Fe₂CoNi in P6̄m2 was studied in PBEsol+DMFT, where its highest long-lived on-site d-electron moment in the paramagnetic (PM) phase equals 1.320 μB and its maximum instantaneous local moment of a d shell equals 2.180 μB. Ge substituting for C in TlBC4N4 in C2/c (1 in 16) was studied in r²SCAN, where its energy of substitution equals 2.64 eV. ScFe₂GeC in Cmcm was studied in BLYP, where its electronic density of states near the Fermi level (within about 0.4 eV) equals 0.731 states/eV per atom, its spin polarisation in the vicinity of the Fermi level equals -34.50 % and its max. atomic spin moment m_s equals 0.893 μB. The (111) surface of Ba2MgH6 in Fm-3m (4.6 Å film) was studied in rev-vdW-DF2, where its electron affinity χ equals 1.46 eV. The (110) surface of Ti3Mo2Al in P4/mmm (9.1 Å film) was studied in HSE, where its vacuum work function equals 4.63 eV. Sr₂MnO₃Cl in P4/nmm was studied in DFT-LDA, where its net magnetization equals 0.57 Bohr magnetons per atom. Within MS-PBEl, a Cd substitutional on Nb (Cd_{Nb}) in cubic double perovskite Sr₂AlNbO₆ (1 of 4 replaced) (remark: doubtful: it includes the strain energy of another functional's geometry) is found to have an energy of substitution of 12.12 eV. Within PBEsol+DMFT, Sr2PdNi3As4 in P-4m2 is found to have a highest long-lived on-site d-electron moment in the paramagnetic (PM) phase of 0.192 μB and a maximum instantaneous local moment of a d shell of 1.002 μB. Within DFT-LDA, the (001) surface of Zn2NI in Pnma (11.8 Å film) is found to have an electron affinity χ of 4.67 eV. Within HSE, a slab cut parallel to the (010) plane of Co₂Pt₂NiAl (about 7 Å thick, orientation given in the ordered crystal's axes, with iron in place of the outermost aluminum) is found to have an electronic density of states near the Fermi level (within about 0.2 eV) of 0.263 states/eV per atom, a spin polarisation in the vicinity of the Fermi level of -16.29 % and a max. atomic spin moment m_s of 3.385 μB. Within HISS, LaCuIn₂ in Cmcm is found to have an electronic density of states near the Fermi level (within about 0.2 eV) of 0.331 states/eV per atom. Within BEEF-vdW, BaAl₂S₄ (100) in I422 (slab thickness = 11.5 Å) is found to have an electron affinity χ of 3.21 eV.